BEEF-vdW predicts that Si4CSn3 [Cm] (at 1 GPa) has an average volume per atom of 22.1 Å3/atom.